First-principles data

splitting of surface-bound SiH₂Cl₂ into surface-bound SiHCl₂ and one hydrogen adatom on the Si termination of C54-TiSi₂(111) precovered with CH₃CH(CH₃)O at an areal density of 4.4 nm⁻², lateral cell area: 1.36 nm² / rev-vdW-DF2 (remark: not checked against measurements; the surface itself rearranges; the layer rearranges into a lower form than its reference; an adsorbed state may be short-lived; the layer rearranges into a higher form than its reference, and a lower one may exist; the layer has a lower arrangement that the search missed; the search may have missed a lower arrangement of the layer) / reaction energy E_rxn, non-interacting separate adsorbates: 0.44 eV
a single Zn adatom on bare Ge(100), with buckled dimers (p(2×2)) / transition-state theory on PBEsol with r2SCAN+rVV10's prefactor (remark: the same calculation in r2SCAN+rVV10 missed its lab check on barriers) / surface-diffusion hop rate per path, lowest-barrier direction, 25 °C: 2.6e+06 s⁻¹ / surface-diffusion hop rate per path, lowest-barrier direction, 100 °C: 4.5e+07 s⁻¹ / surface-diffusion hop rate per path, lowest-barrier direction, 250 °C: 1.2e+09 s⁻¹ / surface-diffusion hop rate per path, lowest-barrier direction, 400 °C: 6.9e+09 s⁻¹
gas-phase ion-pair formation e⁻ + GaMe(OSiMe3) → GaMe⁺ + OSiMe3⁻ + e⁻ / CCSD(T)//ωB97X-D3(BJ) (remark: not checked against measurements) / thermochemical threshold Eth(0 K): 8.01 eV
wurtzite aluminium nitride (P6₃mc), Na-for-Al substitution (Na_Al), charge +2, spin 1, about C3v symmetry, nucleus: N with 4 Al at 1.86 to 1.90 Å, 2.86 Å from the atom with the most spin, mean of 6 alike / DD-PBE0 on HSE06 geometries (remark: the ground state is unsure; may be spin-contaminated) / ¹⁴N isotropic hyperfine coupling constant: 1.74 MHz / dipolar hyperfine coupling T of ¹⁴N (A∥ = A_iso + 2T): 1.51 MHz / ¹⁴N quadrupole coupling constant e²qQ/h: 0.14 MHz / integrated spin magnetization in the atom's Voronoi volume: 0.052 electrons
Rh(MeCp)(chd) adsorbed on Rh(211) precovered with 7.9 NH per nm², 1.78 nm² cell, chd: 1,3-cyclohexadiene / rev-vdW-DF2 / net Bader charge of the adsorbate: -0.03 e / adsorption-induced work function shift Δφ: -0.06 eV / wavenumber of the stiffest harmonic adsorbate mode: 3143 1/cm
sinoite (disilicon dinitride oxide), Al–B defect pair (Al_Si–B_Si), charge +1, spin 3/2, about C1 symmetry, nucleus: Si with 1 O at 1.60 Å and 3 N at 1.70 to 1.77 Å, 3.45 Å from the atom with the most spin / HSE06 hybrid DFT (remark: the isotropic part lacks core polarization) / isotropic part of the ²⁹Si hyperfine tensor: 9.00 MHz / silicon-29 dipolar hyperfine coupling constant (A∥ − A_iso)/2: 0.20 MHz
amorphous In-Ga-O with In:Ga = 2:1, O atom (bonded to 2 In and 1 Ga at 1.86 to 2.14 Å), melt-quench model no. 8, without defects / r2SCAN with semicore states (remark: such values missed their lab check; a learned potential made the glass) / ¹⁷O QCC (C_Q): 5.34 MHz
[WF₄(OH)(H₂O)]/[WF₄(OH)(H₂O)]⁻ half-cell couple (aq) / ωB97M-V/C-PCM//B3LYP-D4 with no outer waters and a literature proton hydration energy (remark: the same calculation in ωB97M-V/SMD missed its lab check) / standard half-cell reduction potential versus SHE: -0.18 V
amorphous Ga-Zn oxide (Ga:Zn = 2:1), Zn atom (bonded to 4 O and 1 H; to 4 O without the defect; 1.98 Å from the defect) at an O vacancy with one H 3.5 Å away (charge -1; as H on metal; the missing O was bonded to 2 Ga and 1 Zn; the metals nearest to the vacant site are Ga at 1.3 Å, Ga at 1.8 Å, Zn at 2.1 Å, Ga at 3.2 Å and Ga at 3.5 Å) / LAK on r2SCAN geometries (remark: such values missed their lab check; a learned potential made the glass; metals trap two of the electrons; the sign means little, as η is near 1) / ⁶⁷Zn NMR quadrupolar coupling parameter C_Q: 16.5 MHz
silicon vacancy (V_Si) in the vicinity of the Si(001)-HfO₂ interface, 8.5 Å into the Si from interface 2, the lower (001) face of Si against HfO2, at a site bonded to 4 Si / HSE06 hybrid DFT (remark: one site in one model; one charge is only metastable; a nearby site is lower; a lower state of another sort isn't counted; this method missed its lab check) / +2/+1 CTL with respect to the VBM of Si: -0.23 eV / energy from the +2/+1 defect level up to the conduction band minimum of silicon: 1.35 eV / Fermi level above the amorphous HfO₂ VBM at which charge states +2 and +1 have equal formation energy: 2.54 eV / trap depth below the conduction band of amorphous HfO₂, +2/+1 transition: 3.01 eV
clean, dimerized Si₀.₅Ge₀.₅(100) with p(2x2) dimer buckling, Al atom (in CH3AlCl; bonded to C and Cl, and to Ge of the surface) of reacted AlMe2Cl (split into CH3AlCl (on Ge and Si) and CH3 (on Si)), adsorbate coverage of 0.82 per nm² / PBEsol ΔSCF on r2SCAN+rVV10 geometries (remark: its lab check passed, but had no case like this; one random arrangement of the alloy; its calibration, in a metal, may not carry over; other products may be lower) / Al 2p3/2 core-level binding energy (CLBE, from the surface's pre-adsorption vacuum level, aligned to one measured peak): 79.02 eV
uncoated beta-Ga₂O₃(010), ordered monolayer of the thiol C8H18S (R-SH → RS* + H*, R = octyl, H* on a surface anion), molecular coverage 4.37 nm⁻², 3 per periodic cell / rev-vdW-DF2 (remark: not checked against measurements; the uncoated surface has a lower, rebuilt form) / reaction energy per molecule relative to the uncoated surface and gas-phase molecules (negative = favorable): -2.49 eV / reaction energy per unit area relative to the uncoated surface and gas-phase molecules (negative = favorable): -10.9 eV/nm²
galena (lead sulphide) (Fm3̄m), Cd-for-Pb substitution (Cd_Pb) / r2SCAN+rVV10 with HSE06 band edges (remark: this method missed its lab check) / only stable charge state: 0.00 e
interstitial oxygen in amorphous gallium zinc oxide (Ga:Zn = 5:1), site average / HSE06 (relaxed in HSE06) (remark: a learned potential made the glass; not checked against measurements, and a related check on crystals missed; the RPA puts such levels lower in energy) / (0/2-) level's depth below the conduction band minimum: 1.71 eV
amorphous In-Zn-O with In:Zn = 2:1, O atom (bonded to 2 In and 2 Zn; 3.19 Å from the defect) at interstitial H (charge -1; as H on metal; nearest metals In at 1.8 Å, In at 1.9 Å, In at 3.0 Å, In at 3.4 Å and Zn at 3.7 Å) / r2SCAN meta-GGA (remark: such values missed their lab check; a learned potential made the glass; usually not the lowest form at this charge; includes a lasting rearrangement of the glass) / ¹⁷O QCC (C_Q): 1.63 MHz / asymmetry ηQ of the quadrupole coupling tensor: 0.46
luzonite Ga₀.₇₅Al₀.₂₅As (P4̄3m), Mn interstitial (Mnᵢ), chemically ordered alloy / r2SCAN with HSE06 band edges (remark: a lower state may be missing; such peaks were too low in GaN) / peak emission energy Eem for hole capture at charge +1 (if radiative): 0.54 eV
gas-phase reaction SiHCl₂OCH₃ + CH₃OH → SiHCl(OCH₃)₂ + HCl / PW6B95-D3(BJ)//ωB97X-D3(BJ) / ΔrH(298 K): -15.2 kJ/mol
polar Pca2₁ phase of ZrO₂ with 6.25 cat.% Mg and 12.5 cat.% Ta, σ = 0, Zr₂₆Ta₄Mg₂O₆₄ SQS (one configuration), homogeneous P reversal through Pbcm, O anions traversing the metal planes / r2SCAN meta-GGA (remark: not checked against measurements) / polarisation switching barrier: 149.6 meV per formula unit / energy difference between the reversed and initial states at fixed dopant positions: 4.2 meV per formula unit / half the switched polarization along c: 71.1 μC cm⁻²
amorphous phase of Si₄O₅N₂, reaction Si-N + H2 → Si-H + H-N of one molecule with one Si-N bond, cleavage of one typical 1.74 Å bond between the attacked Si (bonded to 2 O, 2 N) and N (bonded to 3 Si, at 115° and 126° to the cleaved bond) / PBE0-D3(BJ) on r2SCAN+rVV10 geometries (remark: not checked against measurements; a learned potential made the glass) / energy of the pre-reaction complex relative to the gas-phase molecule and the bare glass: 0.00 eV
non-crystalline InGaZnO₄ carrying 6.9 OH per nm² of surface, F atom (in F4Mo; bonded to Mo; accepting an H bond from O; one of 2 alike) of the adsorbed product of the step O-H* + O-MoF5* → (O)2MoF4* + HF (earlier: MoF6 binds at O-H and loses F as HF), adsorbate coverage of 0.86 per nm² / PBEsol ΔSCF on r2SCAN+rVV10 geometries (remark: its lab check passed, but had no case like this; one small patch, and a learned potential made the glass; the surface is metastable, as it has a lower form; the product may have lower forms; less sure, as electrons probably drifted into a level that the hole pulls down) / F 1s core-level binding energy (CLBE, from the surface's pre-adsorption vacuum level, aligned to one measured peak): 689.25 eV
amorphous In-Zn-O with In:Zn = 1:5, O atom (bonded to 4 Zn; 2.84 Å from the defect) at an O vacancy holding one H (charge +1; as H on metal; the missing O was bonded to 2 In and 1 Zn; nearest metals Zn at 2.0 Å, In at 2.1 Å, In at 2.5 Å, Zn at 2.8 Å and Zn at 3.2 Å) / r2SCAN meta-GGA (remark: such values missed their lab check; a learned potential made the glass) / ¹⁷O QCC (C_Q): -1.99 MHz / asymmetry ηQ of the quadrupole coupling tensor: 0.25
polar orthorhombic (Pca21) Hf₀.₅Zr₀.₅O₂ with Sn on 6.25% of the cation sites, Hf₁₅Zr₁₅Sn₂O₆₄ SQS (one configuration), (111) film strained biaxially by -2%, collective polarization reversal with role reversal of polar and spacer layers / r2SCAN meta-GGA (remark: not checked against measurements) / polarisation switching barrier: 42.9 meV per formula unit / energy difference between the reversed and initial states at fixed dopant positions: -0.3 meV per formula unit / half the switched polarization along c: 54.9 μC cm⁻²
hydroxylated (101) face of α-cristobalite SiO₂ with 4.9 OH nm⁻² present as single silanols, band of the Si-O stretch of OH bonded to Si (mixed with the motion of the slab's own bonds; bend of OH bonded to Si; the higher in wavenumber of 2 such; 3 modes per cell) at the reacting site before the step O-SiMe3* + [AlMe2(OiPr)]2 → O-Al2Me3(OiPr)2* + SiMe4 (earlier: SiMe3(NMe2) binds at O-H and loses NMe2 as HNMe2), A_cell = 1.6 nm² / r2SCAN+rVV10 (remark: such values missed their lab check in r2SCAN+rVV10) / harmonic wavenumber of the lowest mode in the band: 951 1/cm / upper end of the band's harmonic frequency range: 979 1/cm / harmonic wavenumber ν̃ probed by a surface-normal electric field: 967 1/cm / band position (harmonic, electric vector parallel to the surface): 961 1/cm
3C-carborundum (F4̄3m), Au-for-Si substitution (Au_Si), total spin moment of 2 μB in the -1 charge state and 1 μB in the -2 charge state / r2SCAN meta-GGA (remark: the spin is unsure; one charge would lose its carrier to a band; this method missed its lab check) / (-/2-) level relative to the valence band maximum: 1.83 eV / (-/2-) level's depth below the conduction band minimum: -0.10 eV
the intermediate in the aqueous cleavage of the Mo-O bond of MoO2(OH)-OMoO2OH (a cluster model of MoO3) by F⁻, no further explicit waters, etchant at 1 mol/L, a path on which the metal first binds the new group; at this point: with the bond whole and a new group other than water on the metal / B3LYP-D4/C-PCM / molybdenum–oxygen separation along the bond to the leaving group: 1.862 Å / Mo–F bond distance (new bond): 1.904 Å / angle between the newly bound group and the leaving group at the reaction center: 128 degrees
amorphous phase of Zr₂Al₂O₇, one triplet O2 molecule, most favorable site in one cell, center to nearest glass atom 2.56 Å before insertion, shortest contact after insertion 2.24 Å for O–Al / rev-vdW-DF2 on r2SCAN+rVV10 geometries (remark: not checked against measurements; a learned potential made the glass; the search can miss sites where the gas takes an electron or reacts) / ΔE_sol (free gas → dissolved state, negative if exothermic): 0.88 eV
cyclo[CH(SiI₂)CHCHCHCH]* → cyclo[CH(SiI)CHCHCHCH]* + I* on Si/Ti-terminated Ti₅Si₃(0001) / harmonic transition-state theory on r2SCAN+rVV10//rev-vdW-DF2 (remark: the same calculation in rev-vdW-DF2 missed its lab check on barriers; run without spin, with rev-vdW-DF2's change with spin added; the program warned about an electronic state; the surface itself rearranges) / log10 of the backward rate constant in site⁻¹ s⁻¹ at 300 °C and unit coverages: -9.3
bare cubic TaN(100), recoil ejection of N from the surface, single trajectory, 11.22 eV given to the N on top of the slab (5 N-Ta bonds to the surface), directed 50° off the outward normal along a random unobstructed azimuth, 0.77 nm² lateral cell, 0 K / r2SCAN molecular dynamics / peak magnitude of the restoring force acting on the N recoil: 3.70 eV/Å / outward normal displacement of N at peak force: 1.64 Å / angle between the flight direction and the surface normal as the N comes clear: 69 degrees / kinetic energy of the outgoing nitrogen atom transverse to the surface normal as it comes free: 2.42 eV / slab KE as N clears the surface: 0.50 eV / largest substrate-atom displacement u_max at the instant the emitted N gets clear: 0.28 Å
zinc-blende indium(III) phosphide, In-vacancy-assisted migration of In-site Hf, path: the lowest for long-range travel, charge -2 / DFT (PBEsol) (remark: the same calculation in r2SCAN missed its lab check) / pressure derivative of the migration barrier, dE_m/dP: 3.3 Å3 / lowest slope of migration energy vs. tensile biaxial strain in the (001) plane among hop orientations: -50 meV/% / dE_m/dε for in-plane biaxial strain, (001) plane (ε > 0 in tension, max. over orientations): 47 meV/% / min. dE_m/dε over orientations (uniaxial stress ∥ [110], tensile ε > 0): -29 meV/% / max. dE_m/dε over orientations (uniaxial stress ∥ [110], tensile ε > 0): 42 meV/%
3C-gallium(III) phosphide, Hf-for-Ga substitution (Hf_Ga), charge 0, spin 1/2, about D2 symmetry, nucleus: Ga with 4 P at 2.35 to 2.36 Å, 7.74 Å from the atom with the most spin, mean of 4 alike / DD-PBE0 on HSE06 geometries (remark: the isotropic part lacks core polarization) / Fermi contact term for ⁶⁹Ga: 10.8 MHz / anisotropic part (A∥ − a_iso)/2 of the ⁶⁹Ga hyperfine interaction: 0.40 MHz
the reaction Al(CH3CH(CH2)CH3)2* + ZrCp2Cl2* → Al(CH3CH(CH2)CH3)2Cl* + ZrCp2Cl* on Al-terminated D023-ZrAl3(110) / harmonic transition-state theory on RPBE//rev-vdW-DF2 / log10(kf/s⁻¹) at 200 °C, per site at unit coverages: -3.0 / log10(kf/s⁻¹) at 300 °C, per site at unit coverages: -0.6 / log10(kf/s⁻¹) at 400 °C, per site at unit coverages: 1.1 / log10 of the backward rate constant in site⁻¹ s⁻¹ at 300 °C and unit coverages: -0.5
gas-phase ligand-exchange reaction Hf(CH₃O)₄ + AlCl₃ → Hf(CH₃O)₃Cl + Al(CH₃O)Cl₂ / ωB97X-D3(BJ) / R_Hf–O (reacting bond in reactant 1): 1.93 Å / Hf–O Mayer bond order in the first reactant (reacting bond): 0.98 / q_Hirshfeld(Hf) in the first reactant: 0.88 e / length of the reacting Al–Cl bond in the second reactant: 2.07 Å / Mayer bond order (MBO) of the reactive Al–Cl bond in the second reactant: 1.27 / q(Al) (Hirshfeld, second reactant): 0.54 e